Computed values

We ran DFT-PBE on dhcp Fe [P63/mmc] (remark: doubtful) and found that its DOS near E_F (about ±0.2 eV) is 1.603 states/eV per atom and its average electron speed at the Fermi level is 2.877 10⁵ m/s.

When VZn3 [Pm-3m, cubic] is calculated with DFT-PBE, the computed bandgap energy is 0.0 eV.